With r2SCAN+rVV10, we obtain for Ba2SrSb2 [P4/mbm] a barium 5d density of states at the Fermi energy per eV per barium atom of 0.038, a strontium 4d density of states at the Fermi energy per eV per strontium atom of 0.085, an antimony 5s density of states at the Fermi energy per eV per antimony atom of 0.001 and an antimony 5p density of states at the Fermi energy per eV per antimony atom of 0.091.
With r2SCAN+rVV10, we obtain for SmPuSbI2 [P3m1] a NN Sm–Sb separation of 3.07 Å, a NN Pu–Sb separation of 3.11 Å, a NN Pu–I separation of 3.20 Å and a NN Sm–I separation of 3.20 Å.